DFT results

With r2SCANh, we obtain for HgSi2O5 (space group C2, no. 5) a magnetic moment of 0.0 Bohr magnetons per atom.

With r²SCAN, we obtain for CaEu2Te3 (space group P-3m1, no. 164) a calculated energy gap of 0.0 eV.

Calculations on FeVMoO7 (space group R3, no. 146) with PET-OMat, Reuss's bound at 300 K (on a structure that the potential relaxed and DFT didn't) yield a Reuss bulk modulus at 300 K from a machine-learning interatomic potential of 19 GPa.

With r2SCAN+rVV10, we obtain for hexagonal cesium copper trichloride (space group P6_122, no. 178) a current spin polarization along the optimal direction of 0.0 %, a maximal altermagnetic spin-splitting energy of 0.00 eV, an average AM spin splitting of 0.000 eV and an altermagnetic (AM) stabilisation energy ΔE = min(E_non-AM) − min(EAM) of -8.1 meV per magnetic atom.